compound; space group; system; method; remark; result
Br2-induced oxidation in water of the Al–As linkage in an AlCl2(H2O)–AsH2 cluster representing AlAs; -; 3 further explicit waters, etchant at 1 mol/L, multistep oxidation; PBE0-D3(BJ)/SMD//B3LYP-D4; "this method missed its lab check; rough, as its top isn't a saddle; the metal has fewer neighbors than in many solids, so may react far more easily than its film; the metal may hold too few waters; ωB97M-V's barriers on metals are below measured ones"; "Gibbs energy of activation at 25 °C taken as the largest increase from the reactants or any preceding minimum 4.7 kJ mol⁻¹; log10(k_Eyring/s⁻¹) per bond at 25 °C with 1 mol/L etchant 12.0"
alpha-Ga2O3; -; oxygen-site arsenic, charge +5, As relaxed off the site, like an interstitial beside a vacancy, no free-carrier scattering, averaged over directions; r2SCAN + T-matrix and Boltzmann transport; "this method missed its lab check on dopants that give free carriers; the defect's scattering is probably a little low; rough, as it's largely extrapolated to long waves; rough, as a distortion around the defect is nearly unstable"; phonon thermal conductivity at 300 K and a defect density of 1 × 10²¹ cm⁻³ 3.46 W m-1 K-1
Al2O3/Al0.25Ga0.75N(0001); -; "O atom (bonded to 2 Al at 1.82 to 1.86 Å and 1 Ga at 2.06 Å; 2.8 Å from the defect's centre; 0.8 Å into the amorphous Al2O3 from the interface at the Ga face (0001) of Al0.25Ga0.75N) at an N vacancy with added F (charge 0; 0.6 Å into the Al0.25Ga0.75N from the interface at the Ga face (0001) of Al0.25Ga0.75N) in a stack"; HSE06 ΔSCF; "atoms' shifts narrowly missed their lab check; one small model of the interface; the glass has partly ordered"; O 1s binding energy shift relative to the average inside the defect-free amorphous Al2O3 -0.21 eV
RhAl; #221; Mg randomly substituted for Al, 6.1 per 100 lattice sites, or 12% of the Al sites; PBEsol; -; "mass density 8.11 g/cm³; relative volume difference from the pristine crystal with the same number of sites (uncertain by 0.5 percentage points or more) 1.1 %"
a-InGaO (In:Ga = 1:2); -; In atom (bonded to 6 O at 2.09 to 2.58 Å), defect-free, quenched sample 4; r²SCAN; "such values missed their lab check, which had only other elements; a learned potential made the glass"; "C_Q(¹¹⁵In) 296 MHz; asymmetry ηQ of the quadrupole coupling tensor 0.33"
reaction Ni(CH2CHCH2)(Cp)* → Ni(CH2CHCH2)* + (Cp)* on Ni-terminated δ-Ni2Si(100) (axes b < a < c) precovered with 13.4 Si per nm²; -; 1.05 nm² cell; harmonic transition-state theory on rev-vdW-DF2; "this method missed its lab check on clean surfaces' barriers; DFT didn't follow the whole path; may be too fast, as any rise to the separated fragments isn't counted"; reactive sticking coefficient at 300 °C (log10) 0.0
the gas-phase protolysis Ir(cod)Cp + HI → Ir(cod)I + CpH; -; cod: 1,5-cyclooctadiene; ωB97X-D3(BJ); -; "Ir–C interatomic distance for the bond that reacts in the first reactant 2.19 Å; Ir–C Mayer bond order in the first reactant (reacting bond) 1.99; q(Ir) (Hirshfeld, reactant 1) 0.19 e; length of the hydrogen–iodine bond that reacts in the second reactant 1.61 Å; H–I Mayer bond order in the second reactant (reacting bond) 0.99"
hydroxylated monoclinic ZrO2(-111), with 4.5 bridging OH per nm²; -; O atom (bonded to C, and to Zr of the surface) of intact adsorbed EtCOOH, coverage 0.75 per nm²; r2SCAN+rVV10; "at best metastable, as a reacted form is lower; a bond of the surface opens"; "length of the O–C bond 1.25 Å; oxygen–zirconium bond distance to the surface 2.22 Å; height h above the top non-H atom of the adsorbate-free slab 0.7 Å"
interstitial H near the SiO2/4H-SiC interfaces on both polar faces (model 3); -; 4.7 Å into the 4H-SiC from interface 2, the C face, (000-1), of 4H-SiC against SiO2, bonded to 1 C at charge +1, bonded to 3 Si at charge -1; HSE06; one site in one model; "total spin magnetisation in charge state 0 1 Bohr magnetons; IAO charge of the H atom, charge state 0 0.01 e; Hirshfeld spin population of the most spin-polarized atom, H, charge state 0 0.27 Bohr magnetons"
silicon nitride wet-etch step in which H2O cleaves the Si-N bond of the model cluster SiF3-NHSiH3 in aqueous solution; -; 2 further explicit waters, in pure water, an alternative to the lowest path found, associative path; DLPNO-CCSD(T)/CBS//B3LYP-D4 plus ωB97M-V/SMD solvation; "this method missed its lab check; rough, as a constrained structure stands in for a saddle; ωB97M-V's Si-N barriers are far below those from measured etch rates"; Gibbs energy of activation at 25 °C taken as the largest increase from the reactants or any preceding minimum 60.9 kJ mol⁻¹
near-interfacial V_O defect with one S atom added, a-HfO2 on a-SiO2; -; 0.3 Å into the amorphous HfO2 from interface 1; HSE06; "one site in one model; a metastable level; includes a wider rearrangement of the stack; this method missed its lab check"; thermodynamic transition level ε(+2/+1) relative to the valence band maximum of amorphous HfO2 2.39 eV
W(C6H6)2(g) + 3 NH3(g) → W(s) + 9/2 C2H4(g) + 3 HCN(g); -; -; r2SCAN+rVV10//rev-vdW-DF2; this method missed its lab check, putting depositions too far uphill; "electronic reaction energy ΔEr 5.41 eV; Gibbs free energy change at 200 °C for gaseous reactants and products each at 1 bar 1.82 eV; Gibbs free energy change at 300 °C for gaseous reactants and products each at 1 bar 1.16 eV; Gibbs free energy change at 400 °C for gaseous reactants and products each at 1 bar 0.51 eV"
sapphire (Al2O3); -; interstitial tantalum, charge +2, spin 1/2, about Ci symmetry, nucleus: Al with 6 O at 1.77 to 2.22 Å, 2.33 Å from the atom with the most spin, mean of 2 alike; DD-PBE0 on HSE06 geometries; "this charge is never the stable one; the isotropic part lacks core polarization"; "²⁷Al isotropic hyperfine coupling constant -25.5 MHz; ²⁷Al anisotropic hyperfine constant b (A∥ = a + 2b) -0.69 MHz"
amorphous SiO2 with 1.4 free OH per nm²; -; ligand transfer O* + SOBr2 → O-SOBr* + Br*, which hands Br to a top Si atom (originally bonded to 4 O), 1.45 nm² cell; transition-state theory on r2SCAN+rVV10; "not checked against measurements; a lower path may exist; one patch of a glass that a learned potential made; the barrier may be largely the molecule's release from another site; the site is in a strained three-membered ring; the surface is metastable, as it has a lower form"; "log10 r (r in s⁻¹ per free site) from the gas phase at 1 Torr, 150 °C -12.1; log10 r (r in s⁻¹ per free site) from the gas phase at 1 Torr, 250 °C -9.8; log10 r (r in s⁻¹ per free site) from the gas phase at 1 Torr, 350 °C -8.3; log10 of the first-order rate constant in s⁻¹ for reaction of the adsorbed reactant at 150 °C -7.4; log10 of the first-order rate constant in s⁻¹ for reaction of the adsorbed reactant at 250 °C -3.5; log10 of the first-order rate constant in s⁻¹ for reaction of the adsorbed reactant at 350 °C -0.8"
unsupported 8-cation-layer Hf0.5Zr0.5O2 (100) slab cleaved from the tetragonal P42/nmc phase; -; indexed on a 3.6 × 3.6 × 5.2 Å cell, Hf and Zr in alternate planes, with 1 × (O added as a peroxide) on each face per 37 Å² cell; one-shot HSE06 on r2SCAN+rVV10 orbitals and geometries; "not checked against measurements; it may have no barrier to the lower form; only metastable; the k-mesh can miss a band edge"; "E_vac − E_CBM(bulk) at the surface with the higher vacuum level 1.71 eV; EA (bulk band edge, lower-vacuum-level surface) 1.68 eV"
Nb2N; #162; vacancy-mediated migration of tantalum, on Nb's site, paired with a vacancy of Nb; optB86b-vdW on r2SCAN geometries; the same calculation in r2SCAN missed its lab check; activation energy of diffusion at a fixed vacancy concentration 3.35 eV
GaN(10-10), with one OH on each top Ga and one H on each top N; -; band of the torsion of OH bonded to Ga (5 modes per cell), 1.0 nm² cell; PBEsol; -; intensity-weighted band centre (harmonic) 507 1/cm
clean Rh(111) surface; -; "F atom (bonded to Ta, and to Rh of the surface; one of 2 alike) of intact adsorbed TaF5, coverage 1.01 per nm²"; r2SCAN ΔSCF on r2SCAN+rVV10 geometries; not checked against measurements; "ΔEB(F 1s) + Φ(adsorbate-free surface), relative to the average over 5 F bonded to Ta in gaseous TaF5 -3.88 eV; initial-state part of the F 1s shift (relative to F bonded to Ta in gaseous TaF5, a mean over 5 such atoms, after adding the adsorbate-free surface's work function) -0.89 eV; final-state (screening) part of the F 1s shift (relative to F bonded to Ta in gaseous TaF5, a mean over 5 such atoms, after adding the adsorbate-free surface's work function) -2.99 eV"
Si3H8 adsorbed on Si-terminated C54-TiSi2(111) precovered with 15.4 F per nm²; -; 1.36 nm² cell; RPBE//rev-vdW-DF2; "the same calculation in rev-vdW-DF2 missed its lab check on clean surfaces; the surface itself rearranges; the layer rearranges into a lower form than its reference; an adsorbed state may be short-lived; it may split as it lands; the layer has a lower arrangement that the search missed; may include a further rebuilding of the surface; it binds differently on the clean surface"; coverage-induced change in adsorption energy from the clean surface (positive if weaker) -0.27 eV
gaseous Ge(iPr-amd); -; name: (N,N'-diisopropylacetamidinato)germanium; ωB97M-V//ωB97X-D3(BJ); not checked against measurements; EA_ad (rearranged anion structure) 0.14 eV
polar o-Hf0.5Zr0.5O2 co-doped on the cation sublattice with Y (12.5%) and W (6.25%); -; stress-free, one quasi-random Hf13Zr13Y4W2O64 cell, uniform polarization reversal through the tetragonal structure; r2SCAN+rVV10; -; "volume per cation site (TS) 34.49 Å³; calculated E_gap (at the transition state) 2.91 eV"
adsorbate-free β-Si3N4(0001); -; Ta atom (bonded to 4 N and H, and to N of the surface) of intact adsorbed Ta(NtBu)(NEt2)3, coverage 0.67 per nm²; r2SCAN ΔSCF on r2SCAN+rVV10 geometries; "not checked against measurements; the surface is metastable, as it has a lower form; less sure for a transition metal in a compound"; "core-level Ta 4f7/2 binding-energy shift (relative to Ta bonded to 4 N in gaseous Ta(NtBu)(NEt2)3) 1.80 eV; initial-state part of the Ta 4f7/2 shift (relative to Ta bonded to 4 N in gaseous Ta(NtBu)(NEt2)3) 2.83 eV; final-state (screening) part of the Ta 4f7/2 shift (relative to Ta bonded to 4 N in gaseous Ta(NtBu)(NEt2)3) -1.03 eV"
monoclinic HfO2; #14; complex formed by hafnium-site niobium and oxygen-site carbon, in its lowest form at each charge; r²SCAN; "its two charges lie on unlike sites or axes; not checked against measurements"; "transition level ε(2+/−) measured from the VBM 1.87 eV; pressure coefficient of the energy separation from the VBM up to the (+2/-1) level 6 meV/GPa; pressure coefficient of the depth of the (+2/-1) charge transition level below the conduction band edge 0 meV/GPa"
clean In0.5Ga0.5As(110); -; F atom (bonded to Ga of the surface) of reacted SF6 (split into F3S (with no bond to the surface), F (on In), F (on As) and F (on Ga)), coverage 0.69 per nm²; PBEsol ΔSCF on r2SCAN+rVV10 geometries; "its lab check passed, but had no case like this; the alloy is an ordered stand-in; other products may be lower"; F 1s binding energy (referenced to the vacuum level of the adsorbate-free surface, calibrated to one measured line) 688.99 eV